Simulation summary

rev-vdW-DF2 predicts that a cluster of 5 Mn atoms on the clean β-Si3N4(0001) surface (lowest form found, unreacted with the surface) (remark: the same calculation in r2SCAN+rVV10 missed its lab check; the surface is metastable, as it has a lower form) has a per-atom dissociation energy of the supported cluster into isolated adatoms of -0.44 eV, an Eb/n relative to isolated gas-phase atoms (positive = bound) of 3.81 eV and an E_frag (3 + 2 atoms, fragments adsorbed) of -0.15 eV.

PBEsol predicts that Re 6-mer on Si(111) with a complete CH3 termination of one CH3 on every top Si atom (lowest form found, unreacted with the surface) (remark: the same calculation in r2SCAN+rVV10 missed its lab check; rests on an intact structure that is metastable against reacting with the surface) has a per-atom dissociation energy of the supported cluster into isolated adatoms of 5.12 eV, an energy cost of splitting off one atom as an isolated adatom of 8.57 eV, an E_frag (4 + 2 atoms, fragments adsorbed) of 9.91 eV and an E_frag (3 + 3 atoms, fragments adsorbed) of 10.87 eV.

rev-vdW-DF2 predicts that Co_2 cluster on the buckled-dimer p(2×2) reconstruction of clean Si0.5Ge0.5(100) (lowest form found, including any reaction with the surface) (remark: the same calculation in r2SCAN+rVV10 missed its lab check; an atom lies within the surface; it reacts with the surface, and a lower structure may well be missing) has a per-atom dissociation energy of the supported cluster into isolated adatoms of 0.46 eV, an energy per atom relative to the bulk metal of 0.15 eV and an Eb/n relative to isolated gas-phase atoms (positive = bound) of 5.02 eV.

PBEsol predicts that a 2-atom Ta cluster on bare C54-TiSi2(001) (lowest form found, including any reaction with the surface) (remark: the same calculation in r2SCAN+rVV10 missed its lab check; may include a change of the surface itself; it reacts with the surface, and a lower structure may well be missing; the thin slab distorts; the surface is metastable, as it has a lower form) has a per-atom dissociation energy of the supported cluster into isolated adatoms of -0.53 eV, an energy per atom relative to the bulk metal of 0.09 eV and an Eb/n relative to isolated gas-phase atoms (positive = bound) of 8.84 eV.

RPBE gives a 2-atom Ag cluster on W(110), with half a layer of O in threefold hollows (2×1) (lowest form found, unreacted with the surface) (remark: the same calculation in r2SCAN+rVV10 missed its lab check) a per-atom dissociation energy of the supported cluster into isolated adatoms of 0.07 eV, an energy cost of splitting off one atom as an isolated adatom of 0.13 eV, an energy per atom relative to the bulk metal of 0.33 eV and an Eb/n relative to isolated gas-phase atoms (positive = bound) of 1.68 eV.

r2SCAN+rVV10 predicts that a 4-atom rhodium nucleus on the clean RuAl(110) surface (lowest form found, unreacted with the surface) (remark: this method missed its lab check; a larger cell may hold a lower, longer shape; the program warned about an electronic state; the slab's magnetism may be an artefact) has a per-atom dissociation energy of the supported cluster into isolated adatoms of 0.23 eV and an energy cost of splitting off one atom as an isolated adatom of 0.15 eV.

PBEsol gives a 3-atom manganese nucleus on the clean TiC(100) surface (lowest form found, unreacted with the surface) (remark: the same calculation in r2SCAN+rVV10 missed its lab check) a per-atom dissociation energy of the supported cluster into isolated adatoms of 0.72 eV, an energy cost of splitting off one atom as an isolated adatom of 1.24 eV and an Eb/n relative to isolated gas-phase atoms (positive = bound) of 3.19 eV.

PBEsol gives a 3-atom Mg cluster on bare β-Mo2N(001) (lowest form found, unreacted with the surface) (remark: the same calculation in r2SCAN+rVV10 missed its lab check) a per-atom dissociation energy of the supported cluster into isolated adatoms of 0.22 eV, an energy cost of splitting off one atom as an isolated adatom of 0.41 eV, an energy per atom relative to the bulk metal of -0.34 eV and an Eb/n relative to isolated gas-phase atoms (positive = bound) of 2.06 eV.

PBEsol gives a 2-atom manganese cluster supported on monolayer HfS2 in the 1T phase (lowest form found, unreacted with the surface) (remark: the same calculation in r2SCAN+rVV10 missed its lab check; a cluster changed between flat and heaped in this method) a per-atom dissociation energy of the supported cluster into isolated adatoms of -0.36 eV, an energy cost of splitting off one atom as an isolated adatom of -0.72 eV and an Eb/n relative to isolated gas-phase atoms (positive = bound) of 3.05 eV.

PBEsol gives 6-atom Zn cluster on α-cristobalite SiO2(101) with 4.9 F per 100 Å² (lowest form found, unreacted with the surface) (remark: the same calculation in r2SCAN+rVV10 missed its lab check; a larger cell may hold a lower, longer shape) a per-atom dissociation energy of the supported cluster into isolated adatoms of 0.38 eV, an energy cost of splitting off one atom as an isolated adatom of 0.46 eV, an energy per atom relative to the bulk metal of 1.17 eV, an Eb/n relative to isolated gas-phase atoms (positive = bound) of 0.41 eV, an E_frag (4 + 2 atoms, fragments adsorbed) of 0.68 eV and an E_frag (3 + 3 atoms, fragments adsorbed) of 1.22 eV.

rev-vdW-DF2 predicts that Sb_3 cluster supported on a MoTe2 monolayer (lowest form found, unreacted with the surface) (remark: the same calculation in r2SCAN+rVV10 missed its lab check; a cluster changed between flat and heaped in this method) has a per-atom dissociation energy of the supported cluster into isolated adatoms of 1.57 eV, an energy cost of splitting off one atom as an isolated adatom of 2.15 eV and an Eb/n relative to isolated gas-phase atoms (positive = bound) of 2.14 eV.

PBEsol predicts that a 2-atom manganese cluster adsorbed on θ-TaN(0001) whose next N sites are all filled by NH (lowest form found, unreacted with the surface) (remark: the same calculation in r2SCAN+rVV10 missed its lab check; rests on an intact structure that is metastable against reacting with the surface; an idealized termination) has a per-atom dissociation energy of the supported cluster into isolated adatoms of -0.04 eV, an energy cost of splitting off one atom as an isolated adatom of -0.08 eV and an Eb/n relative to isolated gas-phase atoms (positive = bound) of 2.95 eV.

r2SCAN+rVV10 gives a 3-atom Co cluster on bare α-MoO3(010) (lowest form found, unreacted with the surface) (remark: this method missed its lab check; an atom lies within the surface; may include a change of the surface itself; includes the cost of raising sunken adatoms to the surface) a per-atom dissociation energy of the supported cluster into isolated adatoms of -0.60 eV and an energy cost of splitting off one atom as an isolated adatom of -0.80 eV.

RPBE predicts that 4-atom zinc cluster on the (110) surface of molybdenum (lowest form found, unreacted with the surface) (remark: the same calculation in r2SCAN+rVV10 missed its lab check) has a per-atom dissociation energy of the supported cluster into isolated adatoms of 0.10 eV, an energy cost of splitting off one atom as an isolated adatom of 0.16 eV, an energy per atom relative to the bulk metal of -0.50 eV, an Eb/n relative to isolated gas-phase atoms (positive = bound) of 1.24 eV and an E_frag (2 + 2 atoms, fragments adsorbed) of 0.23 eV.

PBEsol predicts that 5-atom tin cluster on the (111) surface of iridium (lowest form found, unreacted with the surface) (remark: the same calculation in r2SCAN+rVV10 missed its lab check) has a per-atom dissociation energy of the supported cluster into isolated adatoms of 0.04 eV, an energy cost of splitting off one atom as an isolated adatom of 0.04 eV and an E_frag (3 + 2 atoms, fragments adsorbed) of -0.05 eV.

rev-vdW-DF2 predicts that Mg_4 supported on hydroxylated α-Al2O3 (0001) with 15.3 bridging OH/nm² (lowest form found, unreacted with the surface) (remark: the same calculation in r2SCAN+rVV10 missed its lab check; may include a change of the surface itself) has a per-atom dissociation energy of the supported cluster into isolated adatoms of 0.24 eV, an energy cost of splitting off one atom as an isolated adatom of 0.46 eV, an energy per atom relative to the bulk metal of 0.72 eV, an Eb/n relative to isolated gas-phase atoms (positive = bound) of 0.65 eV and an E_frag (2 + 2 atoms, fragments adsorbed) of 1.16 eV.

PBEsol gives a 2-atom Pd cluster on Al(111) (lowest form found, unreacted with the surface) (remark: the same calculation in r2SCAN+rVV10 missed its lab check) a per-atom dissociation energy of the supported cluster into isolated adatoms of 0.09 eV, an energy cost of splitting off one atom as an isolated adatom of 0.18 eV, an energy per atom relative to the bulk metal of -0.32 eV and an Eb/n relative to isolated gas-phase atoms (positive = bound) of 4.77 eV.

PBEsol gives a 3-atom cobalt nucleus on the clean InP(110) surface (lowest form found, including any reaction with the surface) (remark: the same calculation in r2SCAN+rVV10 missed its lab check; an atom lies within the surface; may include a change of the surface itself; it reacts with the surface, and a lower structure may well be missing) a per-atom dissociation energy of the supported cluster into isolated adatoms of 0.64 eV.

HSE06+D3(BJ)//r2SCAN+rVV10 predicts that Re_6 on 2D hexagonal BN (monolayer) (lowest form found, unreacted with the surface) (remark: the same calculation in r2SCAN+rVV10 missed its lab check) has a per-atom dissociation energy of the supported cluster into isolated adatoms of 3.35 eV, an Eb/n relative to isolated gas-phase atoms (positive = bound) of 3.70 eV and an E_frag (4 + 2 atoms, fragments adsorbed) of 7.59 eV.

RPBE gives Au_6 on F-terminated TiN(111), F filling every site of the next N layer (lowest form found, unreacted with the surface) (remark: the same calculation in r2SCAN+rVV10 missed its lab check; the intact adatom is only metastable; a larger cell may hold a lower, longer shape; an idealized termination) a per-atom dissociation energy of the supported cluster into isolated adatoms of 1.61 eV.

PBEsol gives Re_n (n = 4) on bare rutile-phase TiO2(110) (lowest form found, unreacted with the surface) (remark: the same calculation in r2SCAN+rVV10 missed its lab check; rests on an intact structure that is metastable against reacting with the surface; depends on the slab's thickness) a per-atom dissociation energy of the supported cluster into isolated adatoms of 2.20 eV, an energy cost of splitting off one atom as an isolated adatom of 3.04 eV, an energy per atom relative to the bulk metal of 2.98 eV, an Eb/n relative to isolated gas-phase atoms (positive = bound) of 5.81 eV and an E_frag (2 + 2 atoms, fragments adsorbed) of 2.61 eV.

r2SCAN+rVV10 gives a cluster of 2 Al atoms on the clean W termination of WC(0001) (lowest form found, unreacted with the surface) (remark: this method missed its lab check) a per-atom dissociation energy of the supported cluster into isolated adatoms of 0.44 eV and an energy cost of splitting off one atom as an isolated adatom of 0.88 eV.

rev-vdW-DF2 predicts that a 5-atom Zn cluster on hydroxylated monoclinic HfO2(-111), with 2.3 terminal OH and 2.3 bridging OH per nm² (lowest form found, unreacted with the surface) (remark: the same calculation in r2SCAN+rVV10 missed its lab check; a cluster changed between flat and heaped in this method; the flat form isn't level) has a per-atom dissociation energy of the supported cluster into isolated adatoms of 0.09 eV, an energy cost of splitting off one atom as an isolated adatom of 0.16 eV, an energy per atom relative to the bulk metal of 0.73 eV, an Eb/n relative to isolated gas-phase atoms (positive = bound) of 0.38 eV and an E_frag (3 + 2 atoms, fragments adsorbed) of 0.44 eV.

r2SCAN+rVV10 gives 6-atom rhenium cluster on the (111) surface of silver (lowest form found, unreacted with the surface) (remark: this method missed its lab check) a per-atom dissociation energy of the supported cluster into isolated adatoms of 2.98 eV, an energy per atom relative to the bulk metal of 2.77 eV, an Eb/n relative to isolated gas-phase atoms (positive = bound) of 5.19 eV, an E_frag (4 + 2 atoms, fragments adsorbed) of 5.15 eV and an E_frag (3 + 3 atoms, fragments adsorbed) of 5.37 eV.

PBEsol predicts that W 2-mer on clean Ge(100) reconstructed p(2×2) with buckled dimers (lowest form found, including any reaction with the surface) (remark: the same calculation in r2SCAN+rVV10 missed its lab check; may include a change of the surface itself; an atom lies within the surface; the lowest form lies wholly beneath the top layer; it reacts with the surface, and a lower structure may well be missing) has a per-atom dissociation energy of the supported cluster into isolated adatoms of -0.23 eV and an energy per atom relative to the bulk metal of 1.72 eV.

r2SCAN+rVV10 gives a 4-atom aluminum nucleus on the clean GaN(10-10) surface (lowest form found, unreacted with the surface) (remark: this method missed its lab check; the intact adatom is only metastable; the program warned about an electronic state) a per-atom dissociation energy of the supported cluster into isolated adatoms of 0.59 eV and an energy cost of splitting off one atom as an isolated adatom of 1.09 eV.

RPBE gives a 2-atom Sb cluster on bare TaC(100) (lowest form found, unreacted with the surface) (remark: the same calculation in r2SCAN+rVV10 missed its lab check; the flat form may be barely stable, or a saddle) a per-atom dissociation energy of the supported cluster into isolated adatoms of -0.40 eV, an energy cost of splitting off one atom as an isolated adatom of -0.79 eV and an Eb/n relative to isolated gas-phase atoms (positive = bound) of 2.22 eV.

r2SCAN+rVV10 gives a 2-atom Mn cluster on Pt(111) (lowest form found, unreacted with the surface) (remark: this method missed its lab check; the program warned about an electronic state) a per-atom dissociation energy of the supported cluster into isolated adatoms of -0.09 eV, an energy cost of splitting off one atom as an isolated adatom of -0.18 eV and an Eb/n relative to isolated gas-phase atoms (positive = bound) of 4.18 eV.

PBEsol gives a 4-atom silver nucleus on the clean RuO2(110) surface (lowest form found, unreacted with the surface) (remark: the same calculation in r2SCAN+rVV10 missed its lab check; the slab's magnetism may be an artefact) a per-atom dissociation energy of the supported cluster into isolated adatoms of 0.74 eV, an energy cost of splitting off one atom as an isolated adatom of 1.00 eV, an energy per atom relative to the bulk metal of 0.71 eV, an Eb/n relative to isolated gas-phase atoms (positive = bound) of 2.38 eV and an E_frag (2 + 2 atoms, fragments adsorbed) of 0.66 eV.

RPBE predicts that supported Au_6 on the bare CoSi2(111) surface terminated by the Si-Co-Si trilayer (lowest form found, unreacted with the surface) (remark: the same calculation in r2SCAN+rVV10 missed its lab check) has a per-atom dissociation energy of the supported cluster into isolated adatoms of -0.29 eV, an energy per atom relative to the bulk metal of -0.17 eV, an Eb/n relative to isolated gas-phase atoms (positive = bound) of 2.63 eV, an E_frag (4 + 2 atoms, fragments adsorbed) of -0.09 eV and an E_frag (3 + 3 atoms, fragments adsorbed) of 0.11 eV.